Simulation summary

Y3Pd4 (R-3), (10-11) surface, ending in half a plane of Pd over Pd and Y; r2SCAN meta-GGA; outward relaxation of surface Pd atoms relative to the slab center: -0.43 Å
(0 1 0) orthorhombic ScTeSe surface (Cmcm), top layer Te, then ScSe; r²SCAN+rVV10; outward relaxation of surface Te atoms relative to the slab center: -0.03 Å
MgGeF6 (R-3), (01-12) surface, ending in F over 2 F; r2SCAN meta-GGA; outward relaxation of surface F atoms relative to the slab center: 0.06 Å
(0 0 1) tetragonal diplatinum silicide surface, top layer a half layer of Si, then 2 Pt; r2SCAN meta-GGA; outward relaxation of surface Si atoms relative to the slab center: -0.36 Å
CdZr4(PO4)6 (R-3), (0001) surface, ending in Zr over 3 O; r2SCAN meta-GGA; outward relaxation of surface Zr atoms relative to the slab center: -0.61 Å
(10-10) hexagonal Bi2CuZr6 surface (P-62m), top layer Zr, then Bi; r2SCAN meta-GGA; outward relaxation of surface Zr atoms relative to the slab center: -0.38 Å
TaW3 (Fm-3m), (100) surface, ending in half a plane of TaW over 2 W; r2SCAN meta-GGA; outward relaxation of surface Ta atoms relative to the slab center: -0.22 Å; outward relaxation of surface W atoms relative to the slab center: -0.30 Å
(1 1 2) orthorhombic TiLaAsO2 surface (Cmcm), top layer O, then La; r2SCAN meta-GGA; outward relaxation of surface O atoms relative to the slab center: 0.11 Å
(0 1 0) orthorhombic Ti5La5O17 surface (Pnnm), top layer O, then LaO; r2SCAN meta-GGA; outward relaxation of surface O atoms relative to the slab center: -0.08 Å
(0 1 0) orthorhombic Al2PtCe surface (Cmcm), top layer Ce, then 2 Al; r2SCAN meta-GGA; outward relaxation of surface Ce atoms relative to the slab center: -0.21 Å
CaZr(AsO4)2 (I-4m2), (332) surface, ending in O over O and 2 O; r2SCAN meta-GGA; outward relaxation of surface O atoms relative to the slab center: 0.24 Å
(0 1 0) orthorhombic MgBa2As2 surface (Cmc21), top layer Ba, then As; r²SCAN+rVV10; outward relaxation of surface Ba atoms relative to the slab center: -0.25 Å